## Y3RhGa3 (C2/m)
DFT-r2SCAN results
density: 6.26 g/cm³
energy above competing phases: 16 meV/atom
cohesive energy: 4.58 eV/atom
states at Fermi level: 0.45 per eV per atom

## cubic Ni2 Ta1 (Fd3̄m), no spin
DFT-r2SCAN results
formation energy: -0.22 eV/atom

## monoclinic As23 Ir8 Se1 (Pm), (001)-oriented surface
DFT-r2SCAN results
surface energy: 1.09 J/m2

## monoclinic Cu1 In1 Mg1 Te3 (Cm)
DFT-r2SCAN results
volume: 31.5 Å³/atom

## monoclinic GaAlO₃
r2SCAN+rVV10 results
remark: with most of the surface rearranged
mean surface energy of the equilibrium shape: 1.24 J/m²
share of the equilibrium shape on its main form of face: 49 %
flatness of the equilibrium shape: 1.23
elongation of the equilibrium shape: 1.14
sphericity of the equilibrium shape: 0.83
formation energy of a 5 nm particle: -2.643 eV per atom

## Zr2PbN (P63/mmc)
DFT-r2SCAN results
shear modulus: 62 GPa
Young's modulus: 162 GPa

## monoclinic Au1 B4 C16 N16 Zn1 (C2/m)
DFT-HSE06 results
calculated band gap: 2.94 eV

## half-Heusler hafnium nickel stannide
r2SCANh results
calculated band gap: 0.77 eV
measured: band gap = 0.22 eV (half-Heusler, approximate, undoped)

## rhombohedral C3 Sn2 Zr5 (R3̄m), (0001)-oriented surface
DFT-r2SCAN results
surface energy: 1.95 J/m2

## hexagonal S2 Sc1 Tl1 (P6₃/mmc)
r2SCANh results
magnetic moment: 0.00 μB/atom

## rhombohedral As3 Cs1 Hf2 O12 (R3̄c)
evGW0 results
calculated band gap: 7.94 eV

## tetragonal Al1 Fe7 (I4/mmm)
DFT-r2SCAN results
largest atomic moment: 2.70 μB
magnetisation: 2.16 T
size of the spin polarisation at Fermi level: 27 %
lead of parallel spins over the best other order: 89 meV per magnetic atom

## TiCoSi (Pnma), (101) surface
RPBE results
remark: on (101), with the saddle 0.28 eV below the gas
barrier to splitting gaseous NH3 in RPBE: 0.00 eV

## cubic Al1 N4 Ti3 (Pm3̄m), neutral nitrogen vacancy defect (VN)
r2SCAN with the RPA's correction results
energy of a vacancy of N with the RPA's correction: 2.50 eV

## tetragonal Ag2 K1 S4 Sb1 (I4̄2m)
an optimally tuned hybrid with spin-orbit coupling results
calculated band gap: 2.20 eV

## cubic Co1 Ti1 (Pm3̄m)
DFT-PBEsol results
mean surface energy of the equilibrium shape: 2.007 J/m²
flatness of the equilibrium shape: 1
elongation of the equilibrium shape: 1
sphericity of the equilibrium shape: 0.91
formation energy of a 5 nm particle: -0.194 eV per atom

## orthorhombic Bi2 Cs2 Pb1 (Ibam)
r2SCAN+rVV10 results
formation energy: -0.36 eV/atom

## Ti2Cr2C3 (R-3m), no spin
DFT-r2SCAN results
formation energy: -0.46 eV/atom

## orthorhombic Ga5 La2 Ni3 (Ibam)
DFT-r2SCAN results
remark: the magnetic order is undecided
magnetic moment: 0.03 μB/atom

## orthorhombic Cl1 F3 Rb1 Sb1 (Pbca)
DFT-r2SCAN results
calculated least direct gap: 5.05 eV

## cubic Hg1 Mg3 S4 (P4̄3m)
a calculation of effective masses (r2SCAN on HSE06's structure, without spin-orbit coupling) results
holes' distance to the next band at their edge: 0.00 eV

## monoclinic Ba2 O8 P2 Zn1 (C2/m)
G₀W₀@r2SCAN results
calculated band gap by G0W0: 6.67 eV

## orthorhombic Hg1 Mg2 S3 (Fdd2)
DFT-r2SCAN results
electron effective mass: 0.28 m_e

## CuAu-ordered GaAlAs₂, neutral gallium vacancy defect (VGa)
DFT-r2SCAN results
change of the net moment by a vacancy: 2.69 μB